Calculated properties

Q: What does LAK with a full core hole on r²SCAN geometries give for an O atom (neighbours Ga at 1.91 Å (which has 4 O), Zn at 2.08 Å (5 O), In at 2.16 Å (6 O), In at 2.16 Å (5 O)) in reduced-density amorphous InGaZnO₄ (ρ = 5.24 g cm⁻³) (defect-free, quenched sample 6, 1 eV broadening, energy scale calibrated to ZnO's measured peak) (remark: not checked against measurements; a learned potential made the glass)?
A: The X-ray absorption cross-section σ at O K-edge peak 1 of 4 is 0.81 Mb, the O K-edge XANES peak height (absolute cross section, 2nd of 4 peaks) is 0.83 Mb, the O K-edge NEXAFS cross section at the 3rd of 4 maxima is 0.79 Mb and the oxygen K-edge X-ray absorption cross section at peak 4 of 4 is 0.36 Mb.